* orthorhombic Hg3ZnS4 (Amm2), ordered Imm2 structure: HSE06 ρ_calc 6.755 g/cc, mean nearest-neighbour (NN) spacing 2.462 Å, lattice parameter a 4.095 Å, b 8.212 Å, lattice parameter c 11.63 Å
* rhombohedral Y3AlTe6 (R-3), pressurized to 4 GPa: GW (G0W0 from HSE06) calculated direct gap E_g,dir 1.846 eV
* tetragonal LaAgSbF (P4/nmm), -3% strain along the [001] axis, no transverse cell relaxation: r2SCAN mean nearest-neighbour (NN) spacing 2.716 Å, minimum distance from Ag to its nearest neighbors 2.830 Å, distance from Ag to its farthest first-shell neighbor 3.038 Å
* Ge4SeTe3 (Pm), -1.6% uniaxial strain along [100]: GW (G0W0 from HSE06) calculated direct gap E_g,dir 0.493 eV
* orthorhombic In3Sn5 (Pmmm): LDA calculated band gap E_g 0.00 eV
* tetragonal CrRh4 (I4/m): revTPSS (remark: doubtful: it includes the strain energy of another functional's geometry) E_form -0.05 eV atom⁻¹
* Na2O8IBr (I-4m2): MACE-MPA-0+D3(BJ) (machine-learned potential) (remark: doubtful: it relaxed to a cell whose proportions differ from the given one's by over 8%) E_form -0.69 eV atom⁻¹
* orthorhombic LaCN2F (Cmcm): vdW-DF3-opt1 (remark: doubtful: it includes the strain energy of another functional's geometry) E_form -1.86 eV atom⁻¹
* orthorhombic Pd3Cu3Au2 (Cmmm), ε_biax = -1% in the (001) plane: WC density of states within about 0.2 eV of the Fermi energy 0.459 states/eV per atom, strain energy per atom 1.047 meV atom⁻¹, avg. in-plane stress (+ = tension) -1.551 GPa
* monoclinic Co2Ag2CuIr (C2/m): optPBE-vdW calculated band gap E_g 0.00 eV
* orthorhombic ScBi3Se2Te4 (Imm2): PET-MAD-S 1.6 (machine-learned potential) (remark: without LO-TO splitting) maximum zone-center phonon frequency (no LO-TO splitting) 228 cm^-1
* monoclinic OsS2Br12 (C2/m): rVV10 net spin moment 0.13 μ_B/atom